Formula  Space group  System  Theory  Result
VNb3C2N2  P-6m2  Bi at the Nb position (next to 3 C and 2 N), Bi doping level: 16.7%  PBE  average of the 5 shortest interatomic distances from the doping site 2.805 Å; volume change per atom 15.22 %
Ta2S5  Pmmn  W at the Ta position, on 1 of 8 sublattice sites  PBEsol  average of the 5 shortest interatomic distances from the doping site 2.313 Å